Formula & Case & Functional & Remark & Result \\
\hline
low-density a-InGaZnO4 model with ρ = 4.75 g·cm⁻³ & O atom (bonded to 2 Ga and 2 Zn at 1.91 to 2.10 Å), sample 5, generated by quenching, no defect introduced & r²SCAN & such values missed their lab check; a learned potential made the glass & C_Q(¹⁷O) -2.98 MHz; ηQ 0.83 \\
amorphous In-Ga-Zn-O (In:Ga:Zn = 2:1:1) & O atom (bonded to 3 In; 3.04 Å from the defect) at an O vacancy (charge 0; the missing O was bonded to 3 In; nearest metals In at 1.7 Å, In at 1.9 Å, In at 2.3 Å, In at 3.1 Å and Ga at 3.3 Å) & HSE06 on r2SCAN geometries & such values missed their lab check; a learned potential made the glass & C_Q(¹⁷O) 4.02 MHz \\